We ran r2SCAN meta-GGA on P-4m2 GaAlAs₂ with 6.8×10²⁰ Be atoms/cm³ occupying 6.25% of the Ga positions (ordered alloy, periodic array of neutral dopants, at the undoped r2SCAN lattice, no spin-orbit coupling) (remark: not checked against measurements) and found that its number of free holes per dopant atom is 1.
When InAlP₂:Mg (P-4m2, 12.5% of Al sites, [Mg] = 1.4×10²¹ cm⁻³) (ordered alloy, periodic array of neutral dopants, at the undoped r2SCAN lattice, no spin-orbit coupling) is calculated with HSE06 on r2SCAN geometries (remark: not checked against measurements), the number of free holes per dopant atom is 1 and the calculated band gap Eg of the undoped host is 2.266 eV.